Computed values

| Formula | Symmetry | Theory | Remark | Result |
|---|---|---|---|---|
| Sc2Br3 (001) | C2/m, No. 12 | band alignment in G0W0 (on r2SCAN's bands) | about 0.7 eV less on a face of like energy | ionisation energy by G0W0 5.20 eV; electron affinity by G0W0 at the most stable face 3.83 eV |
| Ag16PtTa15O48 | R-3 | DFT (r2SCAN) | - | volume 12.1 Å³/atom |
| Zr2Ta2C3 (101) | C2/m, No. 12 | DFT (r2SCAN) | - | work function 3.66 eV |
| CaZn5 (0001) | P6/mmm, No. 191 | DFT (r2SCAN) | on the CaZn2 side of (0001), next to Ca and Zn | energy of CH4's fragments side by side in r2SCAN 0.44 eV |